Calculated properties

When InLu2Ni2 (Cmmm, No. 65) ((111)-oriented top face, current direction [10-1], single-crystalline, specularity p = 0, a axis shorter than b) is calculated with r2SCAN + a Boltzmann size-effect model (remark: not checked against measurements; its bulk resistivity comes from a calculation that missed its lab check), the thin-film resistivity at 295 K and 5 nm thickness is 28.2 micro-ohm cm, the thin-film resistivity at 295 K and 10 nm thickness is 19.6 micro-ohm cm and the thin-film resistivity at 295 K and 20 nm thickness is 15.1 micro-ohm cm.
When alpha-WB (I41/amd) ((111) top surface, current along [1-10], single crystal with fully diffuse surfaces) is calculated with r2SCAN + a Boltzmann size-effect model (remark: not checked against measurements; its bulk resistivity comes from a calculation that missed its lab check), the thin-film resistivity at 295 K and 5 nm thickness is 19.9 micro-ohm cm, the thin-film resistivity at 295 K and 10 nm thickness is 16.6 micro-ohm cm and the thin-film resistivity at 295 K and 20 nm thickness is 14.8 micro-ohm cm.
We ran r2SCAN + a Boltzmann size-effect model on BePd3 (Cmcm, No. 63) ((100) surface orientation, [001] transport direction, no grain boundaries, purely diffuse surface scattering) (remark: not checked against measurements; its bulk resistivity comes from a calculation that missed its lab check) and found that its thin-film resistivity at 295 K and 5 nm thickness is 27.9 micro-ohm cm, its thin-film resistivity at 295 K and 10 nm thickness is 17.7 micro-ohm cm and its thin-film resistivity at 295 K and 20 nm thickness is 12.4 micro-ohm cm.
When WNi4 (I4/m) ((001) top surface, current along [100], single crystal with fully diffuse surfaces) is calculated with r2SCAN + a Boltzmann size-effect model (remark: not checked against measurements; its bulk resistivity comes from a calculation that missed its lab check), the thin-film resistivity at 295 K and 5 nm thickness is 51.6 micro-ohm cm, the thin-film resistivity at 295 K and 10 nm thickness is 41.8 micro-ohm cm and the thin-film resistivity at 295 K and 20 nm thickness is 36.9 micro-ohm cm.
When B4Ta3 (Immm, No. 71) ((011) single crystal, in-plane transport perpendicular to [100], fully diffuse surface scattering (p = 0)) is calculated with r2SCAN + a Boltzmann size-effect model (remark: not checked against measurements; its bulk resistivity comes from a calculation that missed its lab check), the thin-film resistivity at 295 K and 5 nm thickness is 23.4 micro-ohm cm, the thin-film resistivity at 295 K and 10 nm thickness is 17.4 micro-ohm cm and the thin-film resistivity at 295 K and 20 nm thickness is 14.2 micro-ohm cm.
When HfAu3 (Pmmn) (averaged over orientations, single crystal with fully diffuse surfaces, with the a axis shorter than b) is calculated with r2SCAN + a Boltzmann size-effect model (remark: not checked against measurements; its bulk resistivity comes from a calculation that missed its lab check), the thin-film resistivity at 295 K and 5 nm thickness is 39.5 micro-ohm cm, the thin-film resistivity at 295 K and 10 nm thickness is 31.4 micro-ohm cm, the thin-film resistivity at 295 K and 20 nm thickness is 27.3 micro-ohm cm and the thin-film resistivity at 295 K and 50 nm thickness is 24.9 micro-ohm cm.
We ran RPBE + a Boltzmann size-effect model on Ca2CdPt2 (Immm, No. 71) (Fuchs–Sondheimer p = 0, no grain-boundary scattering, averaged over orientations) (remark: not checked against measurements; its bulk resistivity comes from a calculation that missed its lab check) and found that its thin-film resistivity at 295 K and 5 nm thickness is 26.3 micro-ohm cm, its thin-film resistivity at 295 K and 10 nm thickness is 18.9 micro-ohm cm, its thin-film resistivity at 295 K and 20 nm thickness is 14.8 micro-ohm cm and its thin-film resistivity at 295 K and 50 nm thickness is 12.2 micro-ohm cm.